First-principles data

With r2SCAN ΔSCF on r2SCAN+rVV10 geometries, we obtain for a surface Ta atom (bonded to 10 Ta, and to N of the adsorbate; 0.4 Å above the adsorbate-free surface's top heavy atom) beside intact adsorbed SiMe3(NHSiMe3) on clean (110) surface of tantalum (adsorbed at an areal density of 0.81/nm²) (remark: its lab check passed, but had no case like this) a Ta 4f7/2 BE (vs. EF, one-point calibration to experiment) of 22.41 eV, a Ta 4f7/2 binding energy shift relative to the substrate peak of 0.85 eV, an initial-state contribution to the Ta 4f7/2 core-level shift relative to the substrate peak of 0.96 eV and a final-state contribution to the Ta 4f7/2 core-level shift relative to the substrate peak of -0.11 eV.